The band of the scissor of SiH2 bonded to two Si (2 modes per cell) at the reacting site before the step H* + H* → H2(g) (with one atom from each of two neighbouring top atoms that aren't dimerised (SiH-H and SiH-H); each site atom also has an outer H) on H/Si(001)-(2×1) (2.4 nm² surface cell) was studied in GGA-PBEsol, where its ω_harm (intensity-weighted mean) equals 852 cm-1. The band of the twist of CH2 bonded to two C (mixed with the rock of CH3 bonded to C; bend of CH bonded to two C and Ru; one mode per cell) at the reacting site after the step O-H* + Ru(EtCp)(dmpd) → O-Ru(EtCp)* + Hdmpd (dmpd = 2,4-dimethylpentadienyl) on Q³ α-cristobalite SiO2(101) surface (4.9 SiOH nm⁻²) (1.6 nm² surface cell) was studied in GGA-PBEsol (remark: such values missed their lab check in r2SCAN+rVV10; the product may have lower forms), where its ω_harm equals 1227 cm-1.